Computed values

crystal  case  theory  remark  total electron-impact ionization cross section at 8 eV [Å²]  total electron-impact ionization cross section at 10 eV [Å²]  total electron-impact ionization cross section at 12 eV [Å²]  total electron-impact ionization cross section at 15 eV [Å²]  total electron-impact ionization cross section at 20 eV [Å²]  total electron-impact ionization cross section at 30 eV [Å²]
gaseous PtMe2(PMe3)  name: dimethyl(trimethylphosphine)platinum  binary-encounter-Bethe (BEB) theory on G0W0 levels//ωB97X-D3(BJ)  not checked against measurements  0.0508  1.42  3.03  6.59  13.3  22.2
gaseous Cu(acac)(OH2)  name: (acetylacetonato)(aqua)copper  binary-encounter-Bethe (BEB) theory on G0W0 levels//ωB97X-D3(BJ)  not checked against measurements  0.0390  0.600  1.47  3.38  7.80  14.6
gaseous W(CO)2(PH3)  name: dicarbonyl(phosphine)tungsten  binary-encounter-Bethe (BEB) theory on G0W0 levels//ωB97X-D3(BJ)  not checked against measurements  0.522  1.96  3.25  5.48  9.66  15.0
gaseous Cr(CO)5(SMe2)  name: pentacarbonyl(dimethyl sulfide)chromium  binary-encounter-Bethe (BEB) theory on G0W0 levels//ωB97X-D3(BJ)  not checked against measurements  0.170  0.896  1.81  3.54  9.19  18.4
gaseous MoO(NH2)  name: amidooxomolybdenum  binary-encounter-Bethe (BEB) theory on G0W0 levels//ωB97X-D3(BJ)  not checked against measurements  0.0250  0.427  1.06  2.41  4.57  7.33
gaseous Nb(NtBu)Br  name: bromo(tert-butylimido)niobium  binary-encounter-Bethe (BEB) theory on G0W0 levels//ωB97X-D3(BJ)  not checked against measurements  0.213  0.873  2.44  5.80  11.5  18.8
gaseous Zr(OMe)  name: methoxozirconium  binary-encounter-Bethe (BEB) theory on G0W0 levels//ωB97X-D3(BJ)  not checked against measurements  1.65  3.20  4.43  6.05  8.19  10.6
gaseous MgH(NEtMe)  name: (ethylmethylamido)hydridomagnesium  binary-encounter-Bethe (BEB) theory on G0W0 levels//ωB97X-D3(BJ)  not checked against measurements  0.0629  0.507  1.33  3.11  6.58  11.3